We ran PBEsol on Na2Al4O7 [P-3] (remark: without LO-TO splitting) and found that its highest optical phonon frequency at Γ is 973 cm^-1.

When RbAgCu2Cl4 [I222] is calculated with HSEsol (remark: without LO-TO splitting), the highest optical phonon frequency at Γ is 388 cm^-1.

When SrGa4ThN6 [Cm] is calculated with PBEsol (remark: without LO-TO splitting), the highest optical phonon frequency at Γ is 743 cm^-1.

We ran r2SCAN+U on Ca3Mn2W2O12 [P1] (remark: without LO-TO splitting) and found that its highest optical phonon frequency at Γ is 874 cm^-1.